Calculated properties

Within rev-vdW-DF2//r2SCAN+rVV10, the etch step *Zr + *OH + HBr(g) → *Zr-Br + H2O(g) (HBr turning OH into H2O; once the site has reacted with 1 HBr) on clean monoclinic ZrO2(-111) surface (1.33 nm² cell) (remark: not checked against measurements) is found to have an adsorption energy before reaction (negative if bound) of -0.36 eV, a reaction energy (from the separated reactants to the separated products) of -0.27 eV, a reaction energy (from the separated reactants to the adsorbed products, before desorption) of -0.70 eV and a desorption energy of the gaseous product of 0.42 eV.
Within ωB97M-V//r2SCAN+rVV10, the reaction N-H* + Sn(NMe2)4 → N-Sn(NMe2)3* + HNMe2 (first ligand exchange) on β-Si3N4(0001) surface with 6.0 NH2/nm² and 6.0 NH/nm² (1.50 nm² cell) (remark: not checked against measurements) is found to have an adsorption energy before reaction (negative if bound) of -0.94 eV, a reaction energy (from the separated reactants to the separated products) of -0.70 eV, a reaction energy (from the separated reactants to the separated products, at the best site found) of -0.75 eV and a reaction energy (from the separated reactants to the adsorbed products, before desorption) of -0.37 eV.
The ligand transfer F* + SnCl4 → Cl* + SnFCl3, which hands Cl to a top Hf atom (originally bonded to 5 F and 1 O) on amorphous HfO2 surface with an F coverage of 6.7 nm⁻² (1.19 nm² cell) was studied in ωB97M-V//r2SCAN+rVV10 (remark: not checked against measurements; one patch of a glass that a learned potential made; the surface is metastable, as it has a lower form), where its adsorption energy before reaction (negative if bound) equals -1.17 eV, its reaction energy (from the separated reactants to the separated products) equals 0.58 eV, its reaction energy (from the separated reactants to the adsorbed products, before desorption) equals -0.65 eV and its desorption energy of the gaseous product equals 1.23 eV.
Within RPBE//r2SCAN+rVV10, the reaction AsH2C(CH3)3(g) → AsHC(CH3)3* + H* (dissociative adsorption; AsHC(CH3)3 goes to the Si atom and H to the Ge atom) at the two atoms of one dimer (bare Si and bare Ge) on clean Si(001)-2×1 (2.36 nm² cell) (remark: not checked against measurements) is found to have an adsorption energy before reaction (negative if bound) of -0.61 eV and a reaction energy (from the separated reactants to the product) of -0.99 eV.
Within rev-vdW-DF2//r2SCAN+rVV10, the etch step (*Si)2(*SiH)Si(CH3) + HCl(g) → (*Si)2SiCl(CH3) + *SiH2 (HCl breaking the Si-Si dimer bond) on Si(100)-(2×1), with one H on each dimer atom (1.18 nm² cell) (remark: not checked against measurements) is found to have an adsorption energy before reaction (negative if bound) of -0.16 eV and a reaction energy (from the separated reactants to the product) of -0.63 eV.
The reaction Ga(CH3)3(g) → Ga(CH3)2* + CH3* (dissociative adsorption) at the two atoms of one dimer (bare As and bare As) on clean GaAs(001)-β2(2×4) (the dimer is a top one, 2.55 nm² cell) was studied in r2SCAN+rVV10 (remark: not checked against measurements), where its adsorption energy before reaction (negative if bound) equals -0.61 eV and its reaction energy (from the separated reactants to the product) equals -1.27 eV.
Within rev-vdW-DF2//r2SCAN+rVV10, the etch step (*O)2SiF2 + H(g) → (*O)SiF2• + *OH (H• breaking the Si-O back bond, from the O side; once the site has reacted with 1 HF) on OH-terminated amorphous SiO2 (4.1 OH nm⁻²) (at a site with one Si that starts bonded to F at 1.57, F at 1.58, O at 1.60 and O at 1.61 Å, whose 1.61 Å bond breaks, 1.45 nm² cell) (remark: not checked against measurements; one patch of a glass that a learned potential made; one site of one small amorphous model; the surface is metastable, as it has a lower form) is found to have an adsorption energy before reaction (negative if bound) of -0.04 eV and a reaction energy (from the separated reactants to the product) of 0.11 eV.
The etch step HBr(g) → Br (on 1 Ga) + H (on 1 As) (HBr splitting its H-Br bond, starting over Ga and As) on bare In0.5Ga0.5As(110) (1.46 nm² cell) was studied in ωB97M-V//r2SCAN+rVV10 (remark: not checked against measurements; the alloy is an ordered stand-in), where its adsorption energy before reaction (negative if bound) equals -0.41 eV, its reaction energy (from the separated reactants to the product) equals -1.25 eV and its energy of the same dissociation (from the separated reactants to its lowest product found, which may be bonded otherwise than in the equation) equals -1.49 eV.